* Fr4BiAsSb4 (Fmm2): r2SCAN meta-GGA atomic volume 51.4 Å^3/atom
* NiRu3Si2 (No. 115): r²SCAN+rVV10 density of states within about 0.2 eV of the Fermi energy 0.970 states/eV per atom
* InHf2B2 (No. 65): r2SCAN meta-GGA atomic volume 14.8 Å^3/atom
* Ir2SmGe2 (No. 139): MACE-MPA-0 (machine-learned potential) lowest ω_opt(Γ) (< 0 if imaginary) 74.94 cm^-1
* 1T-TiSe2, +2.4% [1-100] uniaxial strain: r²SCAN+D3(BJ) density of states within about 0.2 eV of the Fermi energy 0.221 states/eV per atom, ⟨vF⟩ 2.970 10⁵ m/s, total energy per atom referenced to zero strain 4.273 meV/atom, longitudinal stress in uniaxial tension (+) or compression (−) 2.541 GPa
* GaPtYSr (No. 38), keeping the CaYPtGa lattice: DFT-LDA (remark: doubtful: it relaxed to a cell whose proportions differ from the given one's by over 8%) density of states within about 0.2 eV of the Fermi energy 0.787 states/eV per atom, ⟨vF⟩ 3.292 10⁵ m/s
* Ag2RbFrTe2 (No. 164), under 1.5 GPa: AM05 (remark: without LO-TO splitting) highest optical phonon frequency at Γ 147 cm^-1
* ordered AlP0.75As0.25 (No. 115): HSE06 hybrid DFT atomic volume 21.0 Å^3/atom